Computed values

| formula | symmetry | theory | real dielectric function ε1(633 nm) | ε″(633 nm) |
|---|---|---|---|---|
| Mn3Ni4Al | I4/mmm | DFT (r2SCAN) | -1.1 | 14 |
| yttrium indium telluride (YInTe2) | R-3m, #166 | r²SCAN+rVV10 | 16 | 2.6 |
| TbPdZn intermetallic | P-62m, #189 | DFT (r2SCAN) | -6.6 | 13 |
| CaPd4Zn2 intermetallic | Fmmm, #69 | DFT (r2SCAN) | -6.1 | 18 |
| silver manganese sulfide (AgMn4S8) | F-43m, #216 | DFT (r2SCAN) | 4.7 | 10 |
| CuAuZn2 intermetallic | I-4m2, #119 | DFT (r2SCAN) | -17 | 20 |
| MnNiPtAl intermetallic | I-4m2, #119 | DFT (r2SCAN) | -0.60 | 13 |
| hafnium rhodium iridium boride (HfRh2IrB) | P4/mmm, #123 | DFT (r2SCAN) | 11 | 13 |
| titanium vanadium carbide (Ti2V3C4) | C2/m, #12 | DFT (r2SCAN) | 3.3 | 19 |
| ordered W0.5Mo0.5Cr | Fm-3m, #225 | DFT (r2SCAN) | 7.1 | 33 |
| Cu3Si | Cmmm | DFT (r2SCAN) | -13 | 20 |
| Dy2Au2Sn intermetallic | P42/mnm, #136 | DFT (r2SCAN) | 0.92 | 23 |
| HT-TiPtGe | - | DFT (r2SCAN) | 4.9 | 23 |
| Mo3Al8 intermetallic | C2/m, #12 | DFT (r2SCAN) | 23 | 17 |
| Y3Pt4Si4 | Immm | DFT (r2SCAN) | 13 | 19 |
| HfAu4Al3 intermetallic | R-3m, #166 | DFT (r2SCAN) | -4.3 | 28 |